With HSE06, we obtain for N_O near the Al2O3/GaN(0001) interface (interface 1: amorphous Al2O3 on the (0001) Ga-terminated face of GaN, site 1.1 Å into the Al2O3, bonded to 2 Al + 1 Ga) (remark: one site in one model) a net spin moment (charge state +4) of 1 μB, a length of the N atom's shortest bond, to O (charge state +4) of 1.142 Å, an intrinsic atomic orbital (IAO) charge of the N atom (charge state +4) of 0.23 e and a largest Hirshfeld spin of one atom, on N (charge state +4) of 0.60 μB.